Simulation summary

Al adsorbed on free-standing monolayer 1T-PtS₂ by HSE (remark: the defect holds the carrier little better than the perfect sheet does; the same atoms are lower as another defect; such values missed their lab check) => (+/2+) charge transition level above the VBM -0.23 eV, (+/2+) charge transition level below the CBM 2.92 eV, (+2/+1) transition level referenced to vacuum -7.25 eV
ordered InAs₀.₂₅P₀.₇₅ (P-43m, No. 215), interstitial Ti (Tiᵢ), ordered alloy by HSE (remark: a lower state may be missing; less sure for a partly filled d or f shell; this method missed its lab check) => (2+/3+) charge transition level above the VBM 0.42 eV, (2+/3+) charge transition level below the CBM 0.72 eV, (+/2+) charge transition level above the VBM 1.06 eV, (+/2+) charge transition level below the CBM 0.08 eV
sinoite (disilicon dinitride oxide), interstitial Co (Coᵢ) by r2SCAN with HSE06 band edges (remark: a lower state may be missing; less sure for a partly filled d or f shell; a charge may not be stable; the host's gap may be too narrow) => (0/+) charge transition level above the VBM 4.43 eV, (0/+) charge transition level below the CBM 2.18 eV, (-/0) charge transition level above the VBM 4.48 eV, (-/0) charge transition level below the CBM 2.13 eV
interstitial tungsten atom inside an isolated WSe₂ monolayer (2H polytype) with both in-plane lattice constants reduced by 2% by rev-vdW-DF2 (remark: the same atoms are lower as another defect; such values missed their lab check) => (+/2+) charge transition level above the VBM -0.48 eV, (+/2+) charge transition level below the CBM 2.03 eV, (+2/+1) transition level referenced to vacuum -5.72 eV, (0/+) charge transition level above the VBM 0.00 eV, (0/+) charge transition level below the CBM 1.55 eV, (+1/0) transition level referenced to vacuum -5.24 eV
monoclinic hafnium(IV) oxide, Cd-for-Hf substitution (Cd_Hf), charge-state-specific ground-state geometry by HSE (remark: not checked against measurements) => (2-/0) charge transition level above the VBM 1.30 eV, pressure coefficient of the (0/-2) charge transition level with respect to the valence band edge 3 meV/GPa, linear pressure coefficient of E_CBM − ε(0/-2) -3 meV/GPa
elemental silicon (Si), substitutional Mn (Mn_Si), μ_tot(q = +1) = 2 μB, μ_tot(q = 0) = 3 μB by DD-r2SCAN (remark: may be a broken-symmetry spin state) => (0/+) charge transition level above the VBM 0.27 eV, (0/+) charge transition level below the CBM 0.88 eV [lab value: Si (Fd-3m): defect level above the valence band 0.34 eV (for Mn, donor, substitutional Mn), defect level below the conduction band 0.43 eV (for Mn, donor)]
4H-carborundum, Na-for-C substitution (Na_C), lattice site of multiplicity 2 and Wyckoff letter b, bonded to 4 Si, bond lengths averaging 1.88 Å by DD-RSH-CAM => (2+/3+) charge transition level above the VBM 1.27 eV, (2+/3+) charge transition level below the CBM 2.06 eV, (+/2+) charge transition level above the VBM 1.72 eV, (+/2+) charge transition level below the CBM 1.62 eV
free-standing 2H-MoTe₂ monolayer with Re at the Mo site by r2SCAN+rVV10 with spin–orbit coupling (remark: such values missed their lab check) => (0/+) charge transition level above the VBM 0.55 eV, (0/+) charge transition level below the CBM 0.49 eV, (+1/0) transition level referenced to vacuum -4.39 eV, (-/0) charge transition level above the VBM 1.15 eV, (-/0) charge transition level below the CBM -0.11 eV, (0/-1) transition level referenced to vacuum -3.80 eV
gallium mononitride (GaN), W-for-Ga substitution (W_Ga), charge-state-specific ground-state geometry by r²SCAN (remark: not checked against measurements) => (2+/3+) charge transition level above the VBM 1.01 eV, pressure coefficient of the (+3/+2) charge transition level with respect to the valence band edge -16 meV/GPa, linear pressure coefficient of E_CBM − ε(+3/+2) 52 meV/GPa
diarsenic triselenide (As₂Se₃) (C2/m, No. 12), interstitial Na (Naᵢ) by r2SCAN+rVV10 with HSE06 band edges + a hydrogenic model with r2SCAN's band mass (remark: a lower state may be missing; this method missed its lab check) => (0/+) charge transition level above the VBM 1.06 eV, (0/+) charge transition level below the CBM 0.00 eV
alpha-quartz SiO2 (P3221), vacancy of O next to interstitial H, in its lowest form at each charge by r²SCAN (remark: not checked against measurements) => (-/+) charge transition level above the VBM 4.36 eV, pressure coefficient of the (+1/-1) charge transition level with respect to the valence band edge 10 meV/GPa, linear pressure coefficient of E_CBM − ε(+1/-1) 83 meV/GPa
bromellite (beryllium monoxide), As-for-Be substitution (As_Be) by HSE (remark: the host's gap may be too narrow) => (+/3+) charge transition level above the VBM 2.94 eV, (+/3+) charge transition level below the CBM 6.62 eV, (0/+) charge transition level above the VBM 5.21 eV, (0/+) charge transition level below the CBM 4.35 eV, (-/0) charge transition level above the VBM 5.92 eV, (-/0) charge transition level below the CBM 3.65 eV
Ta3N5 (Cmcm), interstitial Co by G₀W₀@r2SCAN + r2SCAN relaxation energies (remark: a lower state may be missing; less sure for a partly filled d or f shell; a charge may not be stable; not converged with the cell's size; not checked against measurements) => (3+/4+) charge transition level above the VBM -0.11 eV, (2+/3+) charge transition level above the VBM 0.41 eV
gallium monoarsenide (GaAs), arsenic–gallium divacancy (V_As–V_Ga), charge-state-specific ground-state geometry by DD-r2SCAN => (0/+) charge transition level above the VBM 0.12 eV, pressure coefficient of the (+1/0) charge transition level with respect to the valence band edge -19 meV/GPa, linear pressure coefficient of E_CBM − ε(+1/0) 133 meV/GPa
sapphire (aluminum(III) oxide), Sb-for-Al substitution (Sb_Al), μ_tot(q = -1) = 1 μB, μ_tot(q = -2) = 0 μB by r²SCAN (remark: this method missed its lab check) => (2-/-) charge transition level above the VBM 6.25 eV, (2-/-) charge transition level below the CBM 0.90 eV
beta-gallium sesquioxide, C-for-O substitution (C_O), at the O site with 3 Ga neighbors (average distance 1.91 Å), spin moment 0 μB in the +2 charge state and 1 μB in the +1 charge state, with the +1 charge state in a metastable structure by DD-r2SCAN (remark: one charge is never the lowest (negative U)) => (+/2+) charge transition level above the VBM 3.43 eV, (+/2+) charge transition level below the CBM 2.11 eV
P-for-In substitution in a freestanding monolayer of InSe by r2SCAN+rVV10 (remark: such values missed their lab check) => (-/0) charge transition level above the VBM 2.23 eV, (-/0) charge transition level below the CBM -0.16 eV, (0/-1) transition level referenced to vacuum -4.04 eV, (2-/-) charge transition level above the VBM 2.44 eV, (2-/-) charge transition level below the CBM -0.37 eV, (-1/-2) transition level referenced to vacuum -3.83 eV
beta-trisilicon tetranitride (P6₃/m, No. 176), interstitial C (Cᵢ), total magnetic moment 1 μB for q = -1 and 0 μB for q = -2, metastable configuration at q = -2 by DD-r2SCAN => (2-/-) charge transition level above the VBM 4.41 eV, (2-/-) charge transition level below the CBM 2.54 eV
Se vacancy filled by CN in a freestanding 2H-MoSe₂ monolayer by dielectric-dependent range-separated hybrid r2SCAN (remark: such values missed their lab check) => (0/+) charge transition level above the VBM 1.09 eV, (0/+) charge transition level below the CBM 1.34 eV, (+1/0) transition level referenced to vacuum -4.89 eV, (-/0) charge transition level above the VBM 1.86 eV, (-/0) charge transition level below the CBM 0.58 eV, (0/-1) transition level referenced to vacuum -4.13 eV
interstitial Co in amorphous GeSe₂, mean over the most stable site of each cell by PBEsol on r2SCAN geometries (remark: not checked against measurements; a learned potential made the glass; the guest binds to a flaw of the glass in some cells; inside a band) => (+/2+) charge transition level above the VBM -0.35 eV
tetragonal zirconium(IV) oxide, interstitial Mo (Moᵢ) by G₀W₀@r2SCAN + r2SCAN relaxation energies (remark: a lower state may be missing; less sure for a partly filled d or f shell; an unsure finite-size correction; the host's gap may be too narrow; not converged with the cell's size; not checked against measurements) => (2+/3+) charge transition level above the VBM 2.63 eV
cubic yttrium sesquioxide, complex of a Si-for-Y substitution and interstitial H (Si_Y–Hᵢ), charge-state-specific ground-state geometry by DD-r2SCAN (remark: its two charges lie on unlike sites or axes; not checked against measurements) => (0/2+) charge transition level above the VBM 4.34 eV, pressure coefficient of the (+2/0) charge transition level with respect to the valence band edge 32 meV/GPa, linear pressure coefficient of E_CBM − ε(+2/0) -3 meV/GPa
excess Zn atom dissolved in OSG (SiCOH) with 1 methyl : 3 Si, mean over the most stable site of each cell by r2SCAN+rVV10 on r2SCAN geometries (remark: not checked against measurements; the glass is a bond-switching model) => (+/2+) charge transition level above the VBM 2.14 eV, (0/+) charge transition level above the VBM 2.20 eV
ordered Hf₀.₅Zr₀.₅O₂ (Pc, No. 7), Ti-for-Hf substitution (Ti_Hf), ordered alloy, ground-state structure in each charge state by HSE (remark: not checked against measurements) => (2-/-) charge transition level above the VBM 5.11 eV, pressure coefficient of the (-1/-2) charge transition level with respect to the valence band edge 28 meV/GPa, linear pressure coefficient of E_CBM − ε(-1/-2) -17 meV/GPa
ordered Ga₀.₁₂₅Al₀.₈₇₅N (Cm, No. 8), interstitial Fe (Feᵢ), ordered alloy by G₀W₀@r2SCAN + r2SCAN relaxation energies (remark: a lower state may be missing; less sure for a partly filled d or f shell; an unsure finite-size correction; the host's gap may be too narrow; not converged with the cell's size; not checked against measurements) => (2+/3+) charge transition level above the VBM 0.59 eV
alpha-aluminium trifluoride, interstitial C (Cᵢ) by DD-RSH-CAM (remark: a lower state may be missing; the host's gap may be too wide; this method missed its lab check) => (-/0) charge transition level above the VBM 10.79 eV, (-/0) charge transition level below the CBM 4.73 eV, (2-/-) charge transition level above the VBM 13.47 eV, (2-/-) charge transition level below the CBM 2.05 eV
tetragonal rutile tin(IV) oxide, Si-for-O substitution (Si_O) by HSE (remark: an unsure finite-size correction; the host's gap may be too narrow) => (4+/6+) charge transition level above the VBM 1.51 eV, (4+/6+) charge transition level below the CBM 1.35 eV
adatom of H on free-standing monolayer WS2 (2H) under 4% biaxial tension by rev-vdW-DF2 (remark: a shallow level, mostly set by the cell's size; depends on the cell's size; the same atoms are lower as another defect; such values missed their lab check) => (0/+) charge transition level above the VBM 0.60 eV, (0/+) charge transition level below the CBM 0.41 eV, (+1/0) transition level referenced to vacuum -5.14 eV
zinc monoselenide (ZnSe), interstitial As (Asᵢ) by r2SCAN with HSE06 band edges (remark: a lower state may be missing; the guest may have taken a host atom's site; a charge may not be stable; an unsure finite-size correction; the host's gap may be too narrow) => (2+/3+) charge transition level above the VBM 0.30 eV, (2+/3+) charge transition level below the CBM 2.12 eV
Dy2O3 (Ia-3), Si on O's site by G₀W₀@r2SCAN + r2SCAN relaxation energies (remark: the host's gap may be too narrow; not converged with the cell's size; not checked against measurements; 4f levels left out) => (2-/0) charge transition level above the VBM 5.04 eV
magnesium monoxide (MgO), interstitial P (Pᵢ) by G₀W₀@r2SCAN + r2SCAN relaxation energies (remark: a lower state may be missing; the host's gap may be too narrow; not converged with the cell's size; not checked against measurements) => (-/0) charge transition level above the VBM 4.63 eV
Zn_Sn point defect in unsupported puckered 2D SnS by r2SCAN+rVV10 (remark: such values missed their lab check) => (2-/0) charge transition level above the VBM 1.96 eV, (2-/0) charge transition level below the CBM -0.09 eV, (0/-2) transition level referenced to vacuum -2.99 eV